According to DFT (r2SCAN), Na3H2F (P-3m1) has an effective mass of electrons of 0.53 m_0.
At the hybrid DFT (HSE06) level, Ba2CaH6 (Fm-3m) (remark: without LO-TO splitting) shows a top zone-centre optical mode of 1204 cm⁻¹.
According to PET-OMat-S (machine-learned potential), Al₆C₃TeS₂ (#5) has a modulus of rigidity (Hill average) of 56.96 GPa, an E_VRH of 143.4 GPa, a highest Gamma-point phonon wavenumber of the calculated cell of 674.6 cm⁻¹, an energy relative to the composition-weighted average of Al₂CS and Al₂CTe in their P-4m2 forms of 32.36 meV/atom, a VRH Poisson's ratio of 0.258 and a polycrystalline longitudinal sound velocity of 7.345 km/s.
When MgSiO3 (perovskite, Pnma) is measured, the bulk modulus is 260 GPa (isothermal, approximate value). At the SevenNet-0 (machine-learned potential) level, magnesium metasilicate (#72) shows a compression modulus of 119 GPa.
At the hybrid DFT (HSE06) level, CsRb₃H₄Po₄ (#44) shows a computed energy gap of 0.00 eV.
According to HSE12s, AlB3P3As (Pm) has a computed energy gap of 0.91 eV.
At the PET-OMat-S (machine-learned potential) level, Hg₂Mg₃S₄Se (#160) shows a modulus of rigidity (Hill average) of 17.30 GPa, an E_VRH of 46.58 GPa, an elastic stiffness constant C11 of 74.84 GPa, an elastic stiffness constant C12 of 41.80 GPa, an elastic stiffness constant C13 of 35.63 GPa and an elastic stiffness constant C33 of 78.89 GPa.
At the DFT-PBEsol level, Sr₂CaBN₃ (#123) shows a lowest zone-center optical phonon frequency (negative if imaginary) of 18.56 cm⁻¹.
According to DFT-PBEsol, Ba₂Sr₂InGa₃Al₄ (#107) has a polycrystalline longitudinal sound velocity of 3.876 km/s, an isotropic aggregate VS of 2.351 km/s and a Debye temperature derived from elastic moduli of 259.6 K.
At the DFT-PBEsol level, Mn₇Al₂ (#164) (remark: doubtful) shows an isotropic aggregate VS of 3.856 km/s and a Debye temperature derived from elastic moduli of 570.9 K.
At the PET-OMat-S (machine-learned potential) level, InGa₄P₂Sb₃ (#160) (at 4 gigapascals) shows a lowest zone-center optical phonon frequency (negative if imaginary) of 28.93 cm⁻¹.
At the hybrid DFT (HSE06) level, MoAlB4 (P6/mmm) (-0.8% uniaxial strain along [1-100]) shows a density of electronic states g(E) within roughly 0.2 eV on either side of the Fermi level of 0.279 states/eV per atom, an E_strain of 0.915 meV/atom and a uniaxial stress (tension positive) of -4.237 GPa.
At the DFT (r2SCAN) level, Ge₅SSeTe₃ (#8) (+1% equibiaxial strain in (001)) (remark: without LO-TO splitting) shows a top zone-centre optical mode of 260 cm⁻¹.
At the HSE06+D3 level, TeI₃ (#8) shows a computed energy gap of 1.94 eV.
At the r²SCAN+rVV10 level, WMo₂O₈ (#164) (-3% equibiaxial strain in (0001)) shows a strain perpendicular to the (0001) plane of 5.463 %.
At the DFT-PBEsol level, In₂B₄As₃Bi₃ (#156) shows an atomic volume of 21.6 Å³ per atom.